Simulation summary

compound; method; bond length r(Sc–Cl) (reactant 1, reacting bond) [angstrom]; first-reactant Mayer bond order for the Sc–Cl bond that undergoes reaction; Hirshfeld partial charge on the Sc atom of the first reactant [e]; R_In–C (reacting bond in reactant 2) [angstrom]; Mayer bond order in reactant 2 of the In–C bond involved in the reaction; Hirshfeld atomic charge q(In) in the second reactant [e]
ligand-exchange pathway from ScCl₃ + In(CH₃)₃ to Sc(CH₃)Cl₂ + In(CH₃)₂Cl in the gas phase; ωB97X-D3(BJ); 2.27; 1.09; 0.70; 2.15; 1.03; 0.60